First-principles data

Formula; Symmetry; Theory; Density of states within about 0.2 eV of the Fermi energy [states/eV per atom]; Average Fermi velocity [10⁵ m/s]
HfZrN2; P-6m2; LAK; 0.253; 5.848